Calculated properties

Formula  Symmetry  Functional  per-atom electron population of the occupied Sc(3d) states  Band center ε_3d − EF of occupied Sc states [eV]  per-atom electron population of the occupied Ni(3d) states  Band center ε_3d − EF of occupied Ni states [eV]  per-atom electron population of the occupied Ga(4s) states  Band center ε_4s − EF of occupied Ga states [eV]
orthorhombic ScNi6Ga6  Immm  DFT-r2SCAN  1.9  -2.45  8.8  -2.18  1.2  -6.89